With r²SCAN, we obtain for the (313̄) facet of eta2-AlCu a surface energy γ of 1.4 J/m².